DFT results

* interstitial H near the interface of SiO2 on Si0.75Ge0.25(110) strained to Si, 5.2 Å into the amorphous SiO2 from interface 2, bonded to 1 O at charge +1, bonded to 1 Si at charge -1: TASK (remark: one site in one model; a metastable level in HSE06; its depth differs with its charge; the same calculation in HSE06 missed its lab check) E_t − E_v (0/-1), Si0.75Ge0.25 0.09 eV
* N on Si's site near the interface of HfO2/SiO2 on Si0.75Ge0.25(001) strained to Si, 2.7 Å into the Si0.75Ge0.25 from interface 1, its upper (001) face against SiO2: r2SCAN (remark: one site in one model; the same calculation in HSE06 missed its lab check) E_t − E_v (0/-1), Si0.75Ge0.25 0.33 eV
* Si vacancy near the interface of coherently strained Si0.75Ge0.25 on a Si(001) substrate, 3.4 Å into the Si0.75Ge0.25 from interface 1, site bonded to 4 Si: TASK (remark: one site in one model; a metastable level in HSE06; a nearby site is lower; a lower state of another sort isn't counted; the same calculation in HSE06 missed its lab check) E_t − E_v (0/-1), Si0.75Ge0.25 0.53 eV